Simulation summary

α-cristobalite SiO₂(101) surface with 4.9 single silanol groups per nm², band of the symmetric Ge-O stretch of OH bonded to Ge (one mode per cell) at the reacting site before the step Ge-O-H* + Hf(NMe2)4 → Ge-O-Hf(NMe2)3* + HNMe2 (earlier: GeCl4 binds at O-H and loses Cl as HCl, then H2O replaces the grafted group's Cl with OH, releasing HCl (three times)), slab model with a cell area of 1.6 nm²
functional: rev-vdW-DF2
mean length of the stretching bonds: 1.781 Å

Ru(0001) with no preadsorbed species, band of the symmetric C-H stretch of CH3 bonded to C (2 modes per cell) at the reacting site after the step ZnEt2 → ZnEt* + Et*, slab model with a cell area of 1.0 nm²
functional: rev-vdW-DF2
remark: the product may have lower forms
mean length of the stretching bonds: 1.105 Å

a-Si₃N₄ surface model with NH₂ and NH terminations (areal densities of 4.3 and 4.3 nm⁻², respectively), band of the symmetric Si-C stretch of CH3 bonded to Si (one mode per cell) at the reacting site after the step N-H* + SiMe3(NMe2) → N-SiMe3* + HNMe2, slab model with a cell area of 1.2 nm²
functional: rev-vdW-DF2
remark: one small patch, and a learned potential made the glass; the product may have lower forms
mean length of the stretching bonds: 1.884 Å

Si(100)-(2×1) surface made up of H–Si–Si–NH₂ dimers with all NH₂ groups on one side of the row, band of the symmetric Si-C stretch of CH3 bonded to Si (one mode per cell) at the reacting site after the step N-H* + SiMe3(NMe2) → N-SiMe3* + HNMe2, slab model with a cell area of 1.2 nm²
functional: r2SCAN+rVV10
remark: the product may have lower forms
mean length of the stretching bonds: 1.872 Å
Cartesian force constant between the bond's two atoms (along the bond): 14.5 eV/Å²
share of the named motion in the band: 62 %

Co(0001) with no preadsorbed species, band of the symmetric Co-Mo stretch of Mo bonded to Cl, four Co and two O (mixed with the motion of the slab's own bonds; one mode per cell) at the reacting site after the step MoO2Cl2 → MoO2Cl* + Cl*, slab model with a cell area of 0.8 nm²
functional: rev-vdW-DF2
remark: the product may have lower forms
mean length of the stretching bonds: 2.314 Å

Si₀.₅Ge₀.₅(100), dimers OH-terminated on Si and H-terminated on Ge, alternating sides along the row, band of the Ge-H stretch of GeH bonded to Ge and two Si (one mode per cell) at the reacting site after the step O-H* + Hf(NMe2)4 → O-Hf(NMe2)3* + HNMe2, slab model with a cell area of 1.2 nm²
functional: rev-vdW-DF2
remark: one random arrangement of the alloy; the product may have lower forms
mean length of the stretching bonds: 1.564 Å

bare Mo(110), band of the Al-C stretch of CH3 bonded to Al and Mo (mixed with the Mo-C stretch of CH3 bonded to Al and Mo; one mode per cell) at the reacting site after the step AlMe3 → AlMe2* + Me*, 1.1 nm² cell
functional: r2SCAN+rVV10
remark: the product may have lower forms
mean length of the stretching bonds: 2.097 Å
Cartesian force constant between the bond's two atoms (along the bond): 4.7 eV/Å²

hydroxylated α-Al2O3(0001), with 15.3 bridging OH per nm², band of the O-H stretch of OH bonded to two Al (one mode per cell) at the reacting site after the step O-H* + (O)2HfCl2* → (O)3HfCl* + HCl (earlier: HfCl4 binds at O-H and loses Cl as HCl, then the grafted group loses Cl as HCl to another O-H), 1.4 nm² cell
functional: DFT (PBEsol)
remark: the product may have lower forms
mean length of the stretching bonds: 0.971 Å

hydroxylated monoclinic ZrO2(-111), with 4.5 bridging OH per nm², band of the Hf-O stretch of O bonded to Hf and Zr (one mode per cell) at the reacting site before the step O-H* + O-HfCl3* → (O)2HfCl2* + HCl (earlier: HfCl4 binds at O-H and loses Cl as HCl), 1.3 nm² cell
functional: r2SCAN+rVV10
mean length of the stretching bonds: 1.894 Å
Cartesian force constant between the bond's two atoms (along the bond): 22.6 eV/Å²

hydroxylated monoclinic HfO2(-111), with 2.3 terminal OH and 2.3 bridging OH per nm², band of the O-H stretch of OH bonded to Hf (one mode per cell) at the reacting site before the step O-H* + SiH3(NSi2H6) → O-SiH3* + disilazane, 1.3 nm² cell
functional: rev-vdW-DF2
mean length of the stretching bonds: 0.972 Å

a-InGaZnO₄ with 6.9 surface OH sites per nm², band of the antisymmetric Si-O stretch of O bonded to Ga and Si (mixed with the Ga-O stretch of O bonded to Ga and Si; one mode per cell) at the reacting site after the step O-H* + O-SiH2(NHtBu)* → (O)2SiH2* + tBuNH2 (earlier: SiH2(NHtBu)2 binds at O-H and loses NHtBu as tBuNH2), slab model with a cell area of 1.2 nm²
functional: DFT (PBEsol)
remark: one small patch, and a learned potential made the glass; the product may have lower forms
mean length of the stretching bonds: 1.641 Å